We ran r²SCAN+SOC on tetragonal Zr2Pd2Ag2InAl (P-4m2, #115) and found that its density of states within about 0.2 eV of the Fermi level is 0.393 states/eV per atom.

We ran LDA on orthorhombic Zr2Zn3Ga (Pmm2, #25) and found that its density of states within about 0.2 eV of the Fermi level is 0.534 states/eV per atom.

We ran r²SCAN+SOC on rhombohedral La2Ge2Se (R-3m, #166) (under 4 GPa pressure) and found that its density of states within about 0.2 eV of the Fermi level is 0.330 states/eV per atom.

When MgAu2Al (P4/mmm) is calculated with BEEF-vdW, the density of states within about 0.2 eV of the Fermi level is 0.270 states/eV per atom and the mean Fermi velocity is 11.98 10⁵ m/s.

When Sc2Te (I4/mmm) (+3% biaxial strain in the (001) plane) is calculated with r²SCAN+SOC, the density of states within about 0.2 eV of the Fermi level is 1.035 states/eV per atom, the energy relative to the unstrained cell is 14.77 meV/atom and the mean in-plane stress, positive in tension is 3.286 GPa.

When tetragonal Ca4MgAg (P4/mmm, #123) is calculated with r²SCAN+SOC, the density of states within about 0.2 eV of the Fermi level is 0.898 states/eV per atom.

When cubic TaGe (Fm-3m, #225) is calculated with LDA, the density of states within about 0.2 eV of the Fermi level is 0.604 states/eV per atom and the mean Fermi velocity is 6.036 10⁵ m/s.

When tetragonal Au2AgSb2Sn (P-4m2, #115) is calculated with PBEsol, the density of states within about 0.2 eV of the Fermi level is 0.298 states/eV per atom, the Drude plasma energy (mean over directions) is 5.146 eV, the Drude plasma energy (in the basal plane) is 4.852 eV, the Drude plasma energy (along c) is 5.688 eV, the resistivity times mean free path, ρλ (mean over directions) is 15.63 10⁻¹⁶ Ω m² and the resistivity times mean free path, ρλ (in the basal plane) is 16.41 10⁻¹⁶ Ω m².

When hexagonal TiZn2 (P-62m, #189) (cell parameters taken from ScZn2) is calculated with LDA (remark: doubtful: the average over energy may be far from the value at the Fermi level itself, and can even change the other way), the density of states within about 0.2 eV of the Fermi level is 0.847 states/eV per atom.

When Ag8Al (I4/mmm) (-1.5% biaxial strain in the (110) plane) is calculated with r²SCAN, the density of states within about 0.2 eV of the Fermi level is 0.260 states/eV per atom, the energy relative to the unstrained cell is 2.288 meV/atom and the mean in-plane stress, positive in tension is -1.484 GPa.

We ran LDA on trigonal Hf6CNO (P312, #149) (under uniaxial strain of -1.5% in the [1-100] direction) and found that its density of states within about 0.2 eV of the Fermi level is 0.674 states/eV per atom.

We ran r²SCAN on rhombohedral Ta3Cr2 (R-3m, #166) and found that its density of states within about 0.2 eV of the Fermi level is 0.790 states/eV per atom.

We ran PBEsol on tetragonal Y2AsO2 (I4/mmm, #139) and found that its density of states within about 0.2 eV of the Fermi level is 0.155 states/eV per atom, its shear modulus (Hill average) is 32.19 GPa, its Young's modulus (Hill average) is 85.44 GPa, its elastic constant C11 is 157.3 GPa, its elastic constant C12 is 73.41 GPa and its elastic constant C13 is 36.65 GPa.

We ran PBEsol on tetragonal YTiO (P4/nmm, #129) and found that its density of states within about 0.2 eV of the Fermi level is 0.918 states/eV per atom.

When Sc4GaPS2 (P2/m) is calculated with r²SCAN+SOC, the density of states within about 0.2 eV of the Fermi level is 0.252 states/eV per atom.

When orthorhombic Ca2CuO3 (Immm, #71) is calculated with r²SCAN+rVV10, the density of states within about 0.2 eV of the Fermi level is 0.114 states/eV per atom.

We ran r²SCAN on tetragonal Nb4CuGa (I422, #97) and found that its density of states within about 0.2 eV of the Fermi level is 0.739 states/eV per atom.

We ran optB88-vdW on CaLu2Ru (P4/mmm) (on the lattice of CaY2Ru) and found that its density of states within about 0.2 eV of the Fermi level is 0.688 states/eV per atom.

When tetragonal Ti2ZrVGe2 (P-4m2, #115) (-0.5% biaxial strain parallel to (001)) is calculated with SG4, the density of states within about 0.2 eV of the Fermi level is 0.852 states/eV per atom, the energy relative to the unstrained cell is 0.721 meV/atom and the mean in-plane stress, positive in tension is -1.312 GPa.

We ran HSE06 on orthorhombic La2Co4Bi3As (Amm2, #38) (remark: doubtful: the cell isn't fully relaxed) and found that its density of states within about 0.2 eV of the Fermi level is 0.311 states/eV per atom, its spin polarisation near the Fermi level is 10.20 % and its largest spin moment on one atom is 1.829 μB.

When rhombohedral Ta2CoAl3 (R-3m, #166) (under uniaxial strain of +1% in the [11-20] direction) is calculated with HSE06, the density of states within about 0.2 eV of the Fermi level is 0.545 states/eV per atom, the energy relative to the unstrained cell is 0.985 meV/atom and the uniaxial stress, positive in tension is 2.299 GPa.

We ran LDA on rhombohedral Fe5Al2 (R-3m, #166) and found that its density of states within about 0.2 eV of the Fermi level is 0.833 states/eV per atom, its spin polarisation near the Fermi level is -18.31 % and its largest spin moment on one atom is 2.225 μB.

When rhombohedral Mg2Cu3S4Te (R3m, #160) is calculated with LDA, the density of states within about 0.2 eV of the Fermi level is 0.600 states/eV per atom.

We ran WC+SOC on In2S (P-3m1) and found that its density of states within about 0.2 eV of the Fermi level is 0.302 states/eV per atom and its mean Fermi velocity is 8.294 10⁵ m/s.